Simulation summary

[SevenNet-0 (machine-learned potential)] trigonal Hf₃CoNi₂Si₃ (P3m1, no. 156), +1.5% uniaxial strain parallel to [0001]: E_strained − E_unstrained = 0.806 meV/atom, uniaxial stress σ (positive in tension) = 1.070 GPa
[HISS] rhombohedral PtIr₂Ge₄ (R3̄m, no. 166): cell volume per atom = 17 Å3/atom
[HSE06] rhombohedral Sn₂Cd₃Se₂Te₃ (R3̄m, no. 166), cell parameters taken from Sn₂Ge₃Se₂Te₃: calculated bandgap = 0.0 eV
[PBEsol+SOC] γ-MnS (remark: not the ground state): net spin moment = 2.4 μB/atom
[GGA-PBEsol] trigonal Yb₂H₃Br (P3̄m1, no. 164) (remark: 4f levels left out): orientationally averaged effective hole mass (harmonic average) = 0.184 m_0
[RPA@r²SCAN] NaLiGeTeO6 (R3): ΔHf = -1.8 eV/atom
[r²SCAN+D3(BJ)] monoclinic SbTeSe₄ (C2/m, no. 12): mass density = 5.787 g/cm³, avg. NN distance rNN = 2.793 Å
[HSE06] Li2HgSnS2Te2 (C2), +5.4% shear strain between [010] and [001]: avg. NN distance rNN = 2.543 Å, minimum first-shell coordination distance d_min of Li = 2.418 Å, distance from lithium to the furthest atom in its first coordination sphere = 2.813 Å
[GGA-PBEsol] orthorhombic PbTiO₃ (Amm2, no. 38): orientationally averaged effective hole mass (harmonic average) = 0.456 m_0
[MACE-MPA-0 (machine-learned potential)] tetragonal AuGaGeSe₄ (I4̄, no. 82) (remark: without LO-TO splitting): highest phonon wavenumber at q = 0 (without LO–TO splitting) = 233 cm^-1
[revTPSS] TlNbO4 (P2/c), on the lattice of InNbO4 (remark: doubtful): orientationally averaged effective hole mass (harmonic average) = 1.157 m_0
[HSE06] hexagonal LiAl₂B₆ (P6/mmm, no. 191): ΔHf = -0.1 eV/atom
[SevenNet-l3i5 (machine-learned potential)] monoclinic ordered Cd₀.₈Hg₀.₂Te₀.₄Se₀.₆ (Cm, no. 8), biaxial ε∥ = -1.5%, (100) plane: E_strained − E_unstrained = 2.842 meV/atom, average in-plane stress (σxx + σyy)/2 (tensile > 0) = -0.939 GPa
[SevenNet-0 (machine-learned potential)] orthorhombic Sc₂Ni₃ (Cmce, no. 64) (remark: without LO-TO splitting): highest phonon wavenumber at q = 0 (without LO–TO splitting) = 291 cm^-1
[MS2] Cd6S2SeTe3 (Cm), +2% biaxial strain in the (001) plane, other dimensions held: calculated minimum direct energy gap = 0.676 eV
[r²SCAN] Y6ScGaN8 (P2/m): minimum first-shell coordination distance d_min of Sc = 2.293 Å, distance from scandium to the furthest atom in its first coordination sphere = 2.361 Å
[GGA-PBEsol] trigonal CsTlSnF₆ (P312, no. 149) (remark: doubtful): effective mass of electrons = 2.18 m_0
[HSE06] trigonal BaMn₂F₆ (P3̄1m, no. 162), cell parameters taken from PbMn₂F₆: net spin moment = 1.1 μB/atom
[MGGAC] CrB2 (Cmmm), spins parallel: net spin moment = 0.7 μB/atom
[optB88-vdW] Hf2MoPt (P4/mmm): ΔHf = -0.7 eV/atom
[GGA-PBEsol] rhombohedral Lu₂SnSe (R3̄m, no. 166): c13 = 58.37 GPa, c33 = 108.1 GPa, c44 = 63.87 GPa, ν (Hill average) = 0.336, polycrystalline P-wave velocity = 3.267 km/s, transverse sound velocity vt of the polycrystalline aggregate = 1.625 km/s
[SG4] trigonal SrLaZn₂Si₂ (P3̄m1, no. 164), biaxial ε∥ = +1.5%, (0001) plane: cell volume per atom = 23 Å3/atom
[LDA+SOC] Sc2Fe3Ir (R-3m), spins up-up-down: density of states within about 0.2 eV of the Fermi energy = 1.309 states/eV per atom, maximum local spin moment = 1.321 Bohr magnetons, max. abs. orbital moment on a single atom = 0.066 Bohr magnetons, energy relative to the FM-initialized state = 67.62 meV per Fe atom
[PET-OMAD-S (machine-learned potential)] cubic ordered CuMg₀.₂₅Cd₀.₇₅Bi (P4̄3m, no. 215): cell volume per atom = 22 Å3/atom